Computed values

## cesium gold germanide Cs₃AuGe₄ (Pmmn), (100) surface, 10.7 Å film
HISS results
electron affinity: 2.11 eV

## Mg₅Pt₆Al intermetallic (Immm)
hybrid DFT (HSE06) results
computed band gap: 0.00 eV

## HfZrSe₂Te₂ (P3̄m1), neutral antisite Te on the Se sublattice (next to 3 Hf), 48-atom cell
HSE06+D3(BJ) results
density of states within about 0.4 eV of the Fermi level: 0.093 states/eV per atom

## UOS (P4/nmm)
DFT (r2SCAN) results
net magnetic moment: 0.67 μB/atom

## Ga₂GeSe(110) surface (I4̄2d), 6.1 Å film
hybrid DFT (HSE06) results
computed band gap: 0.69 eV

## CoPt₃Cu₂ intermetallic (Pmm2), neutral antisite Co on the Pt sublattice (next to 4 Co, 1 Cu and 7 Pt), 36-atom cell
DFT (r2SCAN) results
density of states within about 0.4 eV of the Fermi level: 0.768 states/eV per atom
spin polarisation near the Fermi level: -29.80 %
net spin moment of the cell: 17.41 μB
largest spin moment on one atom: 2.196 μB

## HfNi2Si2 (I4/mmm), Ag substituting for Hf, 1 in 5
OFR2 results
density of states within about 0.4 eV of the Fermi level: 0.539 states/eV per atom

## Hf₄Sb₂AsP (P3̄m1), neutral interstitial As, 32-atom cell, from the pure elements
DFT-PBEsol results
formation energy: 3.17 eV

## Zr₃Au₃Cu₂ intermetallic (P6̄2m)
SevenNet-l3i5 (machine-learned potential) results
remark: doubtful: it relaxed to a cell whose proportions differ from the given one's by over 8%; without LO-TO splitting
highest zone-center phonon frequency: 218 cm-1

## NbMo3 (P4/mmm)
TM results
density of states within about 0.4 eV of the Fermi level: 0.536 states/eV per atom

## TiMo₄ intermetallic (R3̄m), Sc incorporated on the Ti sublattice, 1 in 7
r2SCAN+SOC results
remark: doubtful: it includes the strain energy of another functional's geometry
substitution energy: 0.92 eV

## wurtsalt ZnZrN₂(112̄0) surface (P3m1), 9.8 Å film
hybrid DFT (HSE06) results
ionization energy: 4.86 eV

## wurtzstannite Cu₂ZnSnS₄, Ta incorporated on the Sn sublattice, 1 in 4
DFT-PBEsol results
remark: doubtful: the moment doesn't fit the electron count, so bands are partly filled on this k-mesh
computed widest gap near the Fermi level: 0.404 eV
computed gap between filled and empty levels: 0.000 eV

## SrNiGa₃ intermetallic (I4mm), neutral B interstitial defect, 25-atom cell, from the pure elements
BEEF-vdW results
remark: doubtful: it includes the strain energy of another functional's geometry
formation energy: 1.65 eV

## Y3PtAl3Ge2 (P-62m), neutral Ge-on-Al antisite, 27-atom cell
r2SCAN+SOC results
density of states within about 0.4 eV of the Fermi level: 0.370 states/eV per atom

## magnesium zinc sulfide Mg₂Zn₃S₅ (Imm2), F incorporated on the S sublattice (next to 3 Mg and 1 Zn), 1 in 15
DFT (r2SCAN) results
lattice constant a: 3.842 Å
lattice constant b: 19.53 Å
lattice constant c: 5.439 Å
mean distance from the doped site to its 4 nearest neighbours: 2.324 Å
change in volume per atom: -1.761 %